DFT results

At the harmonic transition-state theory on optB88-vdW//rev-vdW-DF2 level, the step in which adsorbed CH2CH(CH2)O and adsorbed O react to give adsorbed CH2CH(CH)O and adsorbed OH on Ir(100) (remark: the same calculation in rev-vdW-DF2 missed its lab check on barriers) shows a log10 of the forward rate constant in s⁻¹ (200 °C, per site at unit coverages) of 3.4, a log10 of the forward rate constant in s⁻¹ (300 °C, per site at unit coverages) of 5.1, a log10 of the forward rate constant in s⁻¹ (400 °C, per site at unit coverages) of 6.2 and a log10 of the backward rate constant in s⁻¹ (300 °C, per site at unit coverages) of 4.8.
At the r2SCAN + Landauer transport level, the asymmetric 61.9° grain boundary (1 -5 5)/(-7 -1 1) (Σ17) in bcc Ta (remark: this method missed its lab check; may depend on the cell's size; may not be converged) shows a specific resistance of 0.754 fΩ m², a mean electron reflection probability (incident from the (1 -5 5) grain) of 56.1 %, a mean electron reflection probability (incident from the (-7 -1 1) grain) of 57.3 % and a Landauer conductance per area of 0.7524 ×10¹⁵ S/m².